Crystal	Symmetry	Case	Functional	Remark	Result
an isolated pair of neutral Co and Rb atoms	-	lowest electronic state found, relative to the separate atoms	scalar-relativistic PBE0	not checked against measurements	two-body interaction energy at 0.6 Å separation 904.4 eV; two-body interaction energy at 0.7 Å separation 528.5 eV; two-body interaction energy at 0.8 Å separation 300.1 eV; two-body interaction energy at 0.9 Å separation 174.3 eV; two-body interaction energy at 1 Å separation 105.0 eV; two-body interaction energy at 1.1 Å separation 65.03 eV
gas-phase reaction Cu2(iPr-amd)2 → 2 Cu(iPr-amd)	-	iPr-amd: N,N'-diisopropylacetamidinate	RPBE//PBE0-D3(BJ)	not checked against measurements	enthalpy of dissociation at 298 K 326.9 kJ/mol
amorphous InGaZnO4 generated with a cooling rate of 270 K/ps	-	O atom (bonded to 2 Ga and 2 Zn; 2.64 Å from the defect) at an O vacancy (charge 0; the missing O was bonded to 1 In, 1 Ga and 2 Zn; nearest metals In at 1.6 Å, Zn at 1.8 Å, Ga at 2.3 Å, Zn at 2.8 Å and Ga at 3.4 Å)	HSE06 on r²SCAN geometries	such values missed their lab check; a learned potential made the glass	¹⁷O quadrupole coupling C_Q (eQV_zz/h) 2.37 MHz
TaN	P-6m2	C bound to the N vacancy, relative to the defect-free crystal, C adjacent to 6 Ta, CH4 as C source and H2 as by-product, pure N as reservoir for the removed N	DFT (r2SCAN)	not checked against measurements	solution energy without ZPE correction 2.84 eV; solution energy E_sol including zero-point energy 2.29 eV
AlH(CH3)Cl* → AlH(CH3)* + Cl* on the Al-terminated Al3Ti(110) surface	-	-	r²SCAN+rVV10//rev-vdW-DF2	the same calculation in rev-vdW-DF2 missed its lab check	ETS − EIS, with the adsorbed reactant as initial state 0.25 eV; transition-state energy referenced to the vapour-phase reactant -1.72 eV
Mg on the Ni site at the Σ3 (112)[1-10] symmetric tilt grain boundary of CsCl-type NiAl	-	solute coverage 1.24 atoms/nm²	PBEsol + Landauer transport	the same calculation in r2SCAN missed its lab check on pure metals' clean boundaries; may not be converged	impurity-induced excess boundary resistance (resistance × area) 0.035 fΩ m²; specific resistance 0.315 fΩ m²; average reflection probability R 24.9 %; conductance per area from the Landauer formula 0.7893 ×10¹⁵ S/m²
one Nb atom on a free-standing trigonal-prismatic (1H) WS2 monolayer missing one S atom from its upper face	-	adsorbed state for incidence from below	r²SCAN+rVV10	this method missed its lab check	signed height from the midplane of the layer, positive above -3.01 Å
gas-phase dissociative ionization e⁻ + SiF(NMe2)2 → SiF(NMe2) + NMe2⁺ + 2 e⁻	-	-	r²SCAN-D4//ωB97X-D3(BJ)	not checked against measurements; a ground state's spin is unsure; the ion is taken intact, though it has a lower isomer	0 K thermochemical limit for the reaction 10.54 eV
reaction NbCl5(AsH3)(g) + e⁻ → NbCl5(g) + AsH3⁺(g) + 2e⁻	-	-	B2GP-PLYP-D3(BJ)//ωB97X-D3(BJ)	not checked against measurements	0 K thermochemical limit for the reaction 10.24 eV
the reaction Al(N(CH3)2)2* + CuI* → Al(N(CH3)2)2I* + Cu* on Al-terminated θ-CuAl2(001)	-	-	rev-vdW-DF2	this method missed its lab check	ΔE‡ from the separately adsorbed reactants 0.51 eV
gas-phase dissociative ionization e⁻ + Ti(NHMe)4 → Ti(NHMe)3 + NHMe⁺ (rearranged) + 2 e⁻	-	-	B2GP-PLYP-D3(BJ)//ωB97X-D3(BJ)	not checked against measurements	0 K thermochemical limit for the reaction 9.61 eV
(101) surface of α-cristobalite SiO2 with a single-silanol density of 4.9 nm⁻²	-	etch step (*O)2GeF2 + HF(g) → (*O)GeF3 + *OH (HF breaking the Ge-O back bond; once the site has reacted with 1 HF; Ge in place of the reacting Si atom), A_cell = 1.63 nm²	r²SCAN+rVV10	-	interatomic distance between the newly bonded Ge and F atoms in the product 1.74 Å; interatomic distance between the newly bonded O and H atoms in the product 0.97 Å
one Li atom on a perfect InSe monolayer without a substrate	-	at its adsorption site	r²SCAN+rVV10	the spin state depends on the k-mesh	Hirshfeld magnetic moment of Li 0.01 μB; net spin moment 1 μB
diamond cubic Si	-	Cl_{Si}, spin state with total moment 1 μB for defect charge +2 and 0 μB for defect charge +1	DD-r²SCAN	the spin is unsure; may be a broken-symmetry spin state; such values missed their lab check	emission linewidth at 0 K for electron capture by the +2 charge state 0.08 eV
gaseous WCp	-	name: (cyclopentadienyl)tungsten	r²SCAN-D4//ωB97X-D3(BJ)	the doublet is spin-contaminated, so the true gap may differ much; a ground state's spin is unsure; a structure keeps a stray imaginary mode	electronic energy difference E(doublet) − E(quartet) 0.33 eV
reaction MoF4(OH)(g) + e⁻ → MoF4(g) + OH⁺(g) + 2e⁻	-	-	CCSD(T)//ωB97X-D3(BJ)	not checked against measurements; some of this molecule's thresholds have a large triples correction	0 K thermochemical limit for the reaction 16.33 eV